DFT results

Within ωB97M-V//PBE0-D3(BJ), the gas-phase reaction Al(CH3O)(CH3)2 → AlH(CH3)2 + HCHO (remark: this method missed its lab check) is found to have a reaction enthalpy at 298 K of 226.0 kJ/mol.

the gas-phase insertion Co(tmeda)Cl2 + SiH2 → Co(SiH2Cl)(tmeda)Cl (tmeda: tetramethylethylenediamine) was studied in PBE0-D3(BJ)//ωB97X-D3(BJ) (remark: the same calculation in ωB97M-V missed its lab check on transition metals' reaction enthalpies), where its reaction enthalpy at 298 K equals -207.5 kJ/mol.